Calculated properties

Calculations on monoclinic (P21/c) HfO2 with La on 12.5% of the cation sites and Mo on 6.25% of the cation sites (stress-free, one quasi-random Hf26La4Mo2O64 cell) with LDA (remark: the monoclinic phase is strongly distorted) yield a mean static permittivity (at fixed strain) of 24.0, a lowest principal static permittivity (at fixed strain) of 18.1, a middle principal static permittivity (at fixed strain) of 26.5 and a highest principal static permittivity (at fixed strain) of 27.5.